Computed values

## PdZn3 (I4/mmm), (100) surface, 3.8 Å film
optB88-vdW results
work function Φ: 4.23 eV

## hafnium rhodium boride HfRh$_{3}$B (No. 221), neutral vacant Rh site, 35-atom cell, μ$_{i}$ = μ$_{i}$(pure element)
r²SCAN results
E$_{form}$: 0.54 eV

## Zr-Sn compound Zr$_{3}$Sn, thin film exposing the (001) face, roughly 10 Å in thickness, outermost Sn sites occupied by Al
HSE06 results
near-Fermi-level density of states (DOS, window half-width ≈ 0.2 eV): 0.870 states/eV per atom

## ordered Mg$_{0.5}$Cd$_{0.5}$S (No. 33)
HSE06 results
theoretical band gap E$_{g}$: 3.33 eV

## Ba-La-Ir compound BaLa$_{8}$Ir$_{4}$ (No. 2), neutral interstitial N atom, 26 atoms/cell
HSE06 results
near-Fermi-level density of states (DOS, window half-width ≈ 0.4 eV): 0.621 states/eV per atom

## ordered Hf$_{1.5}$Ti$_{0.5}$NiSi$_{2}$ (No. 38)
SCAN results
remark: doubtful: it includes the strain energy of another functional's geometry
enthalpy of formation: -0.77 eV per atom

## lithium thallium zinc selenide LiTlZnSe$_{2}$ (No. 156), S atom occupying a Se lattice site (next to 1 Li and 3 Zn), 1-in-12 replacement
r2SCAN+rVV10 results
lattice parameter a: 4.119 Å
lattice parameter c: 7.903 Å
doped-site bond distance d$_{avg}$, averaged over the 4 nearest neighbours: 2.421 Å
atomic volume change ΔΩ/Ω$_{0}$: -0.982 %

## SnGe$_{4}$Si$_{9}$ (No. 160), neutral vacant Si site (site 3 of 9), 42 atoms/cell
r²SCAN results
remark: doubtful: a label or description may not fit the structure that was computed
mean radial displacement of the defect's first coordination shell (positive outward): -0.546 Å

## ordered In$_{0.5}$Ga$_{0.25}$Al$_{0.25}$Sb (No. 115), Si atom occupying a Ga lattice site, 1-in-4 replacement
r2SCAN+D4 results
remark: doubtful
ΔE$_{sub}$: 1.40 eV

## In$_{6}$AlP$_{6}$As (No. 1), Si atom occupying a P lattice site (site 4 of 6), 1-in-12 replacement
LDA results
remark: doubtful: it includes the strain energy of another functional's geometry
ΔE$_{sub}$: 1.87 eV

## strontium tin telluride SrSn$_{2}$Te$_{3}$ (No. 71), (010) face, 9.6 Å thick
HSE06 results
theoretical band gap E$_{g}$: 1.13 eV

## Ag$_{2}$GeTe$_{3}$(010) slab (No. 9), 13.3 Å thick
HSE06 results
theoretical direct band gap: 0.874 eV

## Y$_{5}$GeTe$_{4}$, thin film exposing the (001) face, roughly 9 Å in thickness, outermost Y sites occupied by Lu
TASK results
near-Fermi-level density of states (DOS, window half-width ≈ 0.2 eV): 0.339 states/eV per atom

## Cr$_{4}$ZnC$_{2}$P(11$\bar{2}$0) slab (No. 187), 7.2 Å thick
GGA-PBEsol results
surface energy γ: 2.51 J/m^2

## GeTe (No. 166), two-dimensional crystal, 4-layer
rVV10 results
remark: doubtful
work function Φ: 4.39 eV
measured: GeTe (R3m): work function = 4.8 eV (2e+20 carriers per cm³, p-type, from Al-Al2O3-GeTe junction, tunnelling)

## LuPo (No. 225)
HSE06 results
theoretical band gap E$_{g}$: 0.00 eV

## NbVSb4 (Cm), (010) surface, 7.2 Å film
GGA-PBEsol results
near-Fermi-level density of states (DOS, window half-width ≈ 0.2 eV): 0.695 states/eV per atom

## titanium nickel silicide TiNi$_{2}$Si$_{3}$ (No. 139), (101) face, 7.3 Å thick
AM05 results
work function Φ: 4.37 eV

## Ru-Co-Al compound Ru$_{2}$CoAl$_{2}$ (No. 139)
PET-OMat-S (machine-learned potential) results
min. optical phonon freq. at Γ (imag. as negative): 143.7 1/cm

## lanthanum silver silicide La$_{2}$AgSi (No. 11), (010) face, 6.6 Å thick
HSE06 results
theoretical band gap E$_{g}$: 0.00 eV

## strontium bismuth oxide Sr$_{3}$BiO$_{6}$ (No. 148)
MACE-MPA-0 (machine-learned potential) results
bulk modulus B: 68 GPa

## Hf-Pd-Ni compound HfPdNi (No. 107), (110) face, 9.3 Å thick
r²SCAN results
surface energy γ: 1.71 J/m^2

## Hf3S5Te (R3)
PET-OMat-S+D3(BJ) (machine-learned potential) results
elastic modulus C$_{44}$: 12.38 GPa
Poisson's ratio (Voigt–Reuss–Hill average): 0.199

## CrSbSe (No. 198), neutral vacant Sb site, 24 atoms/cell
TASK results
net spin magnetisation per cell: 25 Bohr magnetons
highest spin moment of any atom: 3.733 Bohr magnetons